Computed values

## SnPbGeSi [Pmm2]
LDA results
mean distance from Pb to its 4 nearest neighbours: 2.766 Å

## Li4AuCuSb2(11-20) slab [R3m], film thickness 11.3 Å
HSE06+D3(BJ) results
ionization energy: 3.63 eV

## Li2CdGeO4 [Pmn2_1]
HSE06@PBE results
calculated band gap: 4.16 eV

## CrB-type CaSi(001) slab [Cmcm], film thickness 9.7 Å
WC results
remark: doubtful
density of states within about 0.2 eV of the Fermi level: 0.253 states/eV per atom

## ordered Hf0.5Zr0.5Te1.25Se0.75, 2D slab
PBEsol results
density of states within about 0.4 eV of the Fermi level: 0.240 states/eV per atom

## 4H-SiC [P6_3mc], N_C (site 2 of 2), -1% (0001) epitaxial strain, dopant fraction 1/16
LDA results
remark: doubtful: it includes the strain energy of another functional's geometry
substitution energy: -1.00 eV

## Sc2MnSe4 [I4_1/amd], Cr_Mn, substitution level 1/4
PBE results
substitution energy: 0.88 eV

## CuGaSeS [P4/mmm]
r2SCAN results
density of states within about 0.4 eV of the Fermi level: 0.363 states/eV per atom
energy of mixing from CuGaSe2 and CuGaS2 in the P4/mmm structure: 3.372 meV/atom

## ScGaO3 [C2/m]
MACE-MPA-0 (machine-learned potential) results
bulk modulus: 149 GPa

## ordered GeS0.5Te0.125Se0.375 [Cm]
LDA results
mean electron effective mass: 0.30 m_e

## ordered PbS0.8Se0.2 [C2/m]
PW91 results
remark: doubtful
mean electron effective mass: 0.14 m_e

## VReSeS3, 2D slab
HSE06 results
remark: doubtful
ionization energy: 5.74 eV